Li2PbGeS4 in I-42m
functional: r2SCAN
theoretical density: 4.18 g/cc
decomposition energy ΔE_d (compound minus competing phases): -14 meV atom⁻¹
cohesion energy: 3.66 eV atom⁻¹
observed: density 4.244 g/cm³ (tetragonal, 173 K, calculated from X-ray cell)

CdTl2O2 in P-3m1
functional: r²SCAN+rVV10
shear modulus: 22.5 GPa
Young's modulus (Y): 57.7 GPa